Compound  Method  Remark  Result
a single Zn adatom at an A step (with a square microfacet) of Ir(111)  GGA-PBEsol  the same calculation in r2SCAN+rVV10 missed its lab check on barriers  energy barrier for adatom hops across the upper terrace 0.129 eV; E$_d$ for hopping along the lower side of the step edge 0.632 eV; step-descent barrier by hopping, from the upper step edge 0.067 eV; ΔE$_{ES}$ for the hopping mechanism, E$_{TS}$(descent) − E$_{TS}$(terrace) -0.088 eV
isolated Mn adatom at the B-type step (triangular microfacet) on Ag(111)  RPBE  the same calculation in r2SCAN+rVV10 missed its lab check on barriers  energy barrier for adatom hops across the upper terrace 0.032 eV; E$_d$ for hopping along the lower side of the step edge 0.204 eV; step-descent barrier by hopping, from the upper step edge 0.338 eV; ΔE$_{ES}$ for the hopping mechanism, E$_{TS}$(descent) − E$_{TS}$(terrace) 0.298 eV; interlayer diffusion barrier by the exchange (push-out) mechanism, from the upper step edge 0.047 eV; excess energy of the exchange-descent transition state over the terrace-diffusion transition state 0.006 eV
Sn adatom at a close-packed Nb(110) step  RPBE  the same calculation in r2SCAN+rVV10 missed its lab check on barriers; the slab's magnetism may be an artefact  energy barrier for adatom hops across the upper terrace 0.193 eV; E$_d$ for hopping along the lower side of the step edge 0.356 eV; step-descent barrier by hopping, from the upper step edge 0.836 eV; ΔE$_{ES}$ for the hopping mechanism, E$_{TS}$(descent) − E$_{TS}$(terrace) 0.597 eV; interlayer diffusion barrier by the exchange (push-out) mechanism, from the upper step edge 0.548 eV; excess energy of the exchange-descent transition state over the terrace-diffusion transition state 0.309 eV
isolated Au adatom at the B-type step (triangular microfacet) on Zr(0001)  GGA-PBEsol  the same calculation in r2SCAN+rVV10 missed its lab check on barriers  energy barrier for adatom hops across the upper terrace 0.105 eV; E$_d$ for hopping along the lower side of the step edge 0.273 eV; step-descent barrier by hopping, from the upper step edge 0.713 eV; ΔE$_{ES}$ for the hopping mechanism, E$_{TS}$(descent) − E$_{TS}$(terrace) 0.695 eV; interlayer diffusion barrier by the exchange (push-out) mechanism, from the upper step edge 0.329 eV; excess energy of the exchange-descent transition state over the terrace-diffusion transition state 0.311 eV
single Ag atom adsorbed at an A-type, square-microfaceted step of Ru(0001)  RPBE  the same calculation in r2SCAN+rVV10 missed its lab check on barriers  energy barrier for adatom hops across the upper terrace 0.064 eV; E$_d$ for hopping along the lower side of the step edge 0.227 eV; step-descent barrier by hopping, from the upper step edge 0.278 eV; ΔE$_{ES}$ for the hopping mechanism, E$_{TS}$(descent) − E$_{TS}$(terrace) 0.231 eV
Sb adatom at a close-packed Pt(100) step  RPBE  the same calculation in r2SCAN+rVV10 missed its lab check on barriers  energy barrier for adatom hops across the upper terrace 1.082 eV; E$_d$ for hopping along the lower side of the step edge 0.594 eV; step-descent barrier by hopping, from the upper step edge 1.101 eV; ΔE$_{ES}$ for the hopping mechanism, E$_{TS}$(descent) − E$_{TS}$(terrace) 0.112 eV; interlayer diffusion barrier by the exchange (push-out) mechanism, from the upper step edge 1.244 eV; excess energy of the exchange-descent transition state over the terrace-diffusion transition state 0.255 eV
isolated Ir adatom at the B-type step (triangular microfacet) on Hf(0001)  r²SCAN+rVV10  this method missed its lab check on barriers; the adatom is metastable, as it's lower once it enters or rearranges the surface; the slab's magnetism may be an artefact  energy barrier for adatom hops across the upper terrace 0.273 eV; E$_d$ for hopping along the lower side of the step edge 0.274 eV
a single Fe adatom at a close-packed step of Rh(100)  GGA-PBEsol  the same calculation in r2SCAN+rVV10 missed its lab check on barriers  energy barrier for adatom hops across the upper terrace 0.938 eV; E$_d$ for hopping along the lower side of the step edge 0.730 eV; step-descent barrier by hopping, from the upper step edge 1.307 eV; ΔE$_{ES}$ for the hopping mechanism, E$_{TS}$(descent) − E$_{TS}$(terrace) 0.500 eV; interlayer diffusion barrier by the exchange (push-out) mechanism, from the upper step edge 1.072 eV; excess energy of the exchange-descent transition state over the terrace-diffusion transition state 0.266 eV